Simulation summary

When tetragonal Be2GeTiP4 in I-4 is calculated with HSE06, the mass density is 3.027 g/cm^3, the nearest-neighbor distance averaged over all atoms is 2.229 Å, the unit cell dimension a is 5.219 Å, the length of lattice vector c is 10.57 Å and the ⟨d⟩ from the Ti site to its 4 NNs is 2.385 Å.
When HfWSi in Pnma is calculated with r2SCAN, the mass density is 13.16 g/cm^3, the nearest-neighbor distance averaged over all atoms is 2.579 Å, the unit cell dimension a is 6.912 Å, the lattice parameter b is 3.495 Å, the length of lattice vector c is 8.155 Å and the ⟨d⟩ from the W site to its 12 NNs is 2.875 Å.
We ran r2SCAN on rhombohedral Cd5SSeTe3 in R3m and found that its mass density is 5.504 g/cm^3, its nearest-neighbor distance averaged over all atoms is 2.695 Å, its unit cell dimension a is 4.482 Å, its length of lattice vector c is 54.94 Å and its ⟨d⟩ from the Cd site to its 4 NNs is 2.749 Å.
We ran r2SCAN on monoclinic Cd6SSe2Te3 in Pm and found that its mass density is 5.527 g/cm^3, its nearest-neighbor distance averaged over all atoms is 2.667 Å, its unit cell dimension a is 7.703 Å, its lattice parameter b is 4.464 Å, its length of lattice vector c is 10.90 Å and its β (conventional cell) is 90.36 degrees.
We ran HSE06 on cubic aluminium tantalate in F-43m and found that its mass density is 3.195 g/cm^3, its nearest-neighbor distance averaged over all atoms is 1.760 Å, its unit cell dimension a is 8.269 Å and its ⟨d⟩ from the Ta site to its 4 NNs is 1.836 Å. When AlTaO4 (alumotantite, Pbcn) is measured, the density is 7.47 g/cm³.
We ran r2SCAN on orthorhombic Bi2Se2Te in Immm and found that its mass density is 6.745 g/cm^3, its nearest-neighbor distance averaged over all atoms is 2.968 Å, its unit cell dimension a is 4.292 Å, its lattice parameter b is 5.841 Å, its length of lattice vector c is 13.82 Å and its ⟨d⟩ from the Bi site to its 6 NNs is 2.999 Å. In the lab, Bi2Se2Te (skippenite, R-3m) shows a density of 7.94 g/cm³ (calculated from X-ray cell).
We ran HSE06 on orthorhombic MgSbAs in I212121 and found that its mass density is 4.502 g/cm^3, its nearest-neighbor distance averaged over all atoms is 2.650 Å, its unit cell dimension a is 4.818 Å, its lattice parameter b is 7.786 Å, its length of lattice vector c is 8.693 Å and its average distance from As to its 4 nearest neighbors is 2.653 Å.
When AlGa3Se6 in P1 is calculated with HSE06, the mass density is 4.603 g/cm^3, the nearest-neighbor distance averaged over all atoms is 2.376 Å, the unit cell dimension a is 6.800 Å, the lattice parameter b is 6.831 Å, the length of lattice vector c is 7.401 Å and the mean first-shell distance at the Se site is 2.426 Å.
When orthorhombic MgSnPBi in I212121 is calculated with r2SCAN, the mass density is 5.243 g/cm^3, the nearest-neighbor distance averaged over all atoms is 2.642 Å, the unit cell dimension a is 6.071 Å, the lattice parameter b is 6.376 Å, the length of lattice vector c is 12.54 Å and the ⟨d⟩ from the Bi site to its 4 NNs is 2.867 Å.
When P2OS2 in Cmc21 is calculated with r²SCAN+D3(BJ), the mass density is 2.358 g/cm^3, the nearest-neighbor distance averaged over all atoms is 1.908 Å, the unit cell dimension a is 3.204 Å, the lattice parameter b is 15.81 Å, the length of lattice vector c is 7.901 Å and the mean first-shell distance at the P site is 2.290 Å.
We ran r2SCAN on tetragonal magnesium germanide in P4/nmm and found that its mass density is 3.300 g/cm^3, its nearest-neighbor distance averaged over all atoms is 2.701 Å, its unit cell dimension a is 4.197 Å, its length of lattice vector c is 6.926 Å and its ⟨d⟩ from the Ge site to its 9 NNs is 2.874 Å. In the lab, Mg2Ge (Fm-3m) shows a density of 3.09 g/cm³ (298 K).
When monoclinic La4Ge2Br3Cl in Cm is calculated with r²SCAN+D3(BJ), the mass density is 4.962 g/cm^3, the nearest-neighbor distance averaged over all atoms is 3.035 Å, the unit cell dimension a is 20.82 Å, the lattice parameter b is 4.414 Å, the length of lattice vector c is 7.639 Å and the β (conventional cell) is 111.5 degrees.
When CsRbK2Br4 in P2/m is calculated with r2SCAN, the mass density is 3.156 g/cm^3, the nearest-neighbor distance averaged over all atoms is 3.372 Å, the unit cell dimension a is 8.396 Å, the lattice parameter b is 4.838 Å, the length of lattice vector c is 8.455 Å and the β (conventional cell) is 109.3 degrees.
We ran PBEsol on orthorhombic Sc3GaN4 in Pmmn and found that its mass density is 5.046 g/cm^3, its nearest-neighbor distance averaged over all atoms is 2.179 Å, its unit cell dimension a is 3.119 Å, its lattice parameter b is 4.451 Å, its length of lattice vector c is 12.36 Å and its ⟨d⟩ from the Ga site to its 6 NNs is 2.162 Å.
When rhombohedral Y2ZnGeO6 in R3 is calculated with HSE06, the mass density is 5.960 g/cm^3, the nearest-neighbor distance averaged over all atoms is 1.978 Å, the unit cell dimension a is 5.412 Å, the length of lattice vector c is 13.57 Å and the ⟨d⟩ from the Y site to its 6 NNs is 2.296 Å.
When tetragonal ZnLa2N2 in I4/mmm is calculated with r2SCAN, the mass density is 6.825 g/cm^3, the nearest-neighbor distance averaged over all atoms is 2.168 Å, the unit cell dimension a is 3.774 Å, the length of lattice vector c is 12.68 Å and the ⟨d⟩ from the Zn site to its 2 NNs is 1.994 Å.
We ran r2SCAN on trigonal Ga5AlAs4Bi2 in P3m1 and found that its mass density is 5.890 g/cm^3, its nearest-neighbor distance averaged over all atoms is 2.506 Å, its unit cell dimension a is 4.151 Å, its length of lattice vector c is 20.65 Å and its ⟨d⟩ from the Bi site to its 4 NNs is 2.671 Å.
When monoclinic NiWSe4 in P2/c is calculated with r2SCAN, the mass density is 8.036 g/cm^3, the nearest-neighbor distance averaged over all atoms is 2.422 Å, the unit cell dimension a is 5.432 Å, the lattice parameter b is 6.978 Å, the length of lattice vector c is 6.091 Å and the β (conventional cell) is 91.53 degrees.
We ran r2SCAN on tetragonal Ti4Mn in I4/m and found that its mass density is 5.248 g/cm^3, its nearest-neighbor distance averaged over all atoms is 2.542 Å, its unit cell dimension a is 7.182 Å, its length of lattice vector c is 3.023 Å and its ⟨d⟩ from the Mn site to its 8 NNs is 2.542 Å.
We ran r²SCAN+D3(BJ) on trigonal Ti3S5Se in P3m1 and found that its mass density is 3.613 g/cm^3, its nearest-neighbor distance averaged over all atoms is 2.446 Å, its unit cell dimension a is 3.355 Å, its length of lattice vector c is 18.05 Å and its ⟨d⟩ from the Ti site to its 6 NNs is 2.456 Å.
When BaLu2Se4 in Fd-3m is calculated with r2SCAN, the mass density is 5.842 g/cm^3, the nearest-neighbor distance averaged over all atoms is 2.874 Å, the unit cell dimension a is 12.22 Å and the ⟨d⟩ from the Se site to its 4 NNs is 2.895 Å. Experiment gives BaLu2Se4 (CaFe2O4 type, Pnma) a density of 6.97 g/cm³ (X-ray).
When cubic Fe3In in Pm-3m is calculated with r2SCAN, the mass density is 8.447 g/cm^3, the nearest-neighbor distance averaged over all atoms is 2.697 Å, the unit cell dimension a is 3.815 Å and the ⟨d⟩ from the In site to its 12 NNs is 2.697 Å.
We ran r2SCAN on HfRuSn in F-43m and found that its mass density is 10.51 g/cm^3, its nearest-neighbor distance averaged over all atoms is 2.734 Å, its unit cell dimension a is 6.314 Å and its ⟨d⟩ from the Ru site to its 8 NNs is 2.734 Å.
When rhombohedral Cu2PbGeCl6 in R-3 is calculated with HSE06 (remark: doubtful: the cell's symmetry or starting geometry may have kept it from a lower structure), the mass density is 3.921 g/cm^3, the nearest-neighbor distance averaged over all atoms is 2.364 Å, the unit cell dimension a is 6.773 Å, the length of lattice vector c is 19.82 Å and the ⟨d⟩ from the Cu site to its 6 NNs is 3.075 Å.
When monoclinic K2Ag2ThS4 in C2/m is calculated with r2SCAN, the mass density is 4.778 g/cm^3, the nearest-neighbor distance averaged over all atoms is 2.751 Å, the unit cell dimension a is 15.10 Å, the lattice parameter b is 4.173 Å, the length of lattice vector c is 7.724 Å and the β (conventional cell) is 110.9 degrees.
We ran r2SCAN on cubic copper(I) tetracyanoborate in P-43m (ε_biax = -1.6% in the (001) plane) and found that its mass density is 1.906 g/cm^3, its nearest-neighbor distance averaged over all atoms is 1.272 Å, its minimum first-shell distance around C is 1.152 Å, its longest C–neighbour distance in the first coordination sphere is 1.152 Å and its (001) out-of-plane strain is 2.766 %. In the lab, unstrained CuBC4N4 (P-43m) shows a density of 1.94 g/cm³ (experimental density, not X-ray).
When orthorhombic TiNbO4 in Cmmm is calculated with r2SCAN, the mass density is 5.100 g/cm^3, the nearest-neighbor distance averaged over all atoms is 1.986 Å and the average distance from Ti to its 6 nearest neighbors is 1.980 Å.
When VO in P-62m is calculated with r2SCAN, the mass density is 5.703 g/cm^3, the nearest-neighbor distance averaged over all atoms is 1.952 Å, the unit cell dimension a is 4.822 Å, the length of lattice vector c is 2.904 Å and the mean first-shell distance at the V site is 2.040 Å. Experiment gives VO (rock-salt, Fm-3m) a density of 5.758 g/cm³ (287 K).
We ran HSE06 on tetragonal Cs2TeBr4I2 in I4/mmm and found that its mass density is 4.205 g/cm^3, its nearest-neighbor distance averaged over all atoms is 3.060 Å, its unit cell dimension a is 8.199 Å, its length of lattice vector c is 11.36 Å and its ⟨d⟩ from the Cs site to its 8 NNs is 4.062 Å.
When orthorhombic Mo2ZrN in Cmmm is calculated with r2SCAN, the mass density is 8.377 g/cm^3, the nearest-neighbor distance averaged over all atoms is 2.149 Å, the unit cell dimension a is 4.547 Å, the lattice parameter b is 8.315 Å, the length of lattice vector c is 3.116 Å and the ⟨d⟩ from the Mo site to its 2 NNs is 2.108 Å.
We ran r2SCAN on tetragonal Ta2Ge3 in I4/mmm and found that its mass density is 11.79 g/cm^3, its nearest-neighbor distance averaged over all atoms is 2.763 Å, its unit cell dimension a is 3.376 Å, its length of lattice vector c is 14.33 Å and its ⟨d⟩ from the Ta site to its 14 NNs is 2.964 Å.
We ran r2SCAN on cubic MgSeO in P213 and found that its mass density is 4.444 g/cm^3, its nearest-neighbor distance averaged over all atoms is 1.979 Å, its unit cell dimension a is 5.628 Å, its mean O NN distance is 1.891 Å and its mean Se NN distance is 1.891 Å.